Calculated properties

- triclinic KEuMo2O8 [No. 2]: r2SCAN shifted to the HSE06 gap long-wavelength refractive index 1.96, optical dielectric constant 3.84, n at 589 nm 2.01, Δn (long-wavelength limit) 0.031, birefringence (λ = 589 nm) 0.031, Abbe no. 19
- monoclinic V2OF4 [No. 15]: r2SCAN+U shifted to the HSE06 gap long-wavelength refractive index 2.10, optical dielectric constant 4.41, n at 589 nm 2.42, Δn (long-wavelength limit) 1.195, birefringence (λ = 589 nm) 1.831, direct optical absorption onset E_onset at 1 μm⁻¹ 2.93 eV
- triclinic C14H20Co3N22O10 [No. 2]: r2SCAN+rVV10 shifted to the HSE06 gap long-wavelength refractive index 1.63, optical dielectric constant 2.66, n at 589 nm 1.65, Δn (long-wavelength limit) 0.191, birefringence (λ = 589 nm) 0.204, Abbe no. 41
- cubic Ca2Sn [No. 225]: r2SCAN shifted to the HSE06 gap long-wavelength refractive index 3.17, optical dielectric constant 10.0, n at 589 nm 3.15, direct optical absorption onset E_onset at 1 μm⁻¹ 1.21 eV, calculated E_onset − Eg 0.17 eV, direct optical absorption onset E_onset at 10 μm⁻¹ 1.46 eV
- rhombohedral RbKCl2 [No. 166]: r2SCAN+rVV10 shifted to the HSE06 gap long-wavelength refractive index 1.55, optical dielectric constant 2.39, n at 589 nm 1.56, Δn (long-wavelength limit) 0.001, birefringence (λ = 589 nm) 0.001, Abbe no. 51
- CaRuCl6 [C2/m]: r2SCAN+rVV10 shifted to the HSE06 gap long-wavelength refractive index 1.96, optical dielectric constant 3.82, n at 589 nm 1.97, Δn (long-wavelength limit) 0.070, birefringence (λ = 589 nm) 0.295, direct optical absorption onset E_onset at 1 μm⁻¹ 1.92 eV
- hexagonal K6MnSe4 [No. 186]: r2SCAN+rVV10 shifted to the HSE06 gap long-wavelength refractive index 1.93, optical dielectric constant 3.73, n at 589 nm 2.04, Δn (long-wavelength limit) 0.011, birefringence (λ = 589 nm) 0.020, direct optical absorption onset E_onset at 1 μm⁻¹ 2.66 eV
- tetragonal CsCdAs [No. 129]: r2SCAN+rVV10 shifted to the HSE06 gap long-wavelength refractive index 2.94, optical dielectric constant 8.65, n at 589 nm 3.39, Δn (long-wavelength limit) 0.262, birefringence (λ = 589 nm) 0.150, direct optical absorption onset E_onset at 1 μm⁻¹ 1.36 eV